DFT results

an O vacancy holding one H in amorphous In-La oxide (In:La = 5:1), Fermi level at the conduction band minimum, against ½O2 and ½H2 / HISS (remark: a learned potential made the glass; not checked against measurements; some of its traps are shallow in r2SCAN, and may ionise in a larger cell) / standard deviation of the formation energy over sites, charge state -1: 0.83 eV
hydrogen interstitial (H_i) in a-In-Mg-Zn-O with In:Mg:Zn = 3:1:2, E_F at the CBM, referenced to ½H₂ / hybrid DFT (HSE06) (remark: a learned potential made the glass; not checked against measurements) / standard deviation of the formation energy over sites, charge state +1: 0.25 eV / formation energy standard deviation across sites (charge -1, -1 state restricted to the hydride): 0.32 eV
chlorine interstitial (Cl_i) in a-In-Ga-Zn-O with In:Ga:Zn = 5:1:3, E_F at the CBM, referenced to ½Cl₂ / HSE06 (relaxed in HSE06) (remark: a learned potential made the glass; not checked against measurements) / standard deviation of the formation energy over sites, charge state -1: 0.60 eV
hydrogen-occupied oxygen vacancy (one H) in a-In-W-Zn-O, metal atomic ratio In:W:Zn = 3:1:2, E_F = E_CBM, μ referenced to ½O₂ and ½H₂ / DFT (r2SCAN) (remark: a learned potential made the glass; not checked against measurements; single trapped electrons weren't searched, and may be lower in hybrids) / standard deviation of the formation energy over sites, charge state +1: 0.31 eV